Q: What does SevenNet-l3i5 (machine-learned potential) give for the (001) surface of LiGaO2 [P41212] (9.6 Å film)?
A: The surface formation energy is 1.28 J/m^2.

Q: What does LDA give for magnesium zinc cadmium oxide (Mg2ZnCd2O5) [Cm]?
A: The volume per atom is 13.1 A^3/atom.

Q: What does PBE give for IrCo3 intermetallic [Cmc2_1]?
A: The density of states within about 0.2 eV of the Fermi energy is 1.136 states/eV per atom, the spin polarization ratio near the Fermi energy is -19.93 % and the largest on-site spin moment is 1.736 μB.

Q: What does PBE give for a (11-20) slab of lutetium gold germanide (LuAuGe) [P6_3mc] (8.7 Å slab) (remark: doubtful: it includes the strain energy of another functional's geometry)?
A: The surface formation energy is 1.32 J/m^2.

Q: What does SevenNet-0 (machine-learned potential) give for a (001) slab of silver pertechnetate [I4_1/a] (5.5 Å slab)?
A: The surface formation energy is 0.10 J/m^2.

Task: estimate the PBE+D3(BJ) result for a sheet of ScBiSb2Te6 [Pm] (2 layers).
Answer: calculated smallest direct gap 0.498 eV

Task: estimate the PBE result for a (11-20) slab of indium gallium telluride (InGaTe2) [R-3m] (6.4 Å slab).
Answer: density of states within about 0.2 eV of the Fermi energy 0.274 states/eV per atom

Q: What does PBE give for the (110) surface of GeSiO4 [I41md] (6.5 Å film)?
A: The ionization energy is 8.45 eV.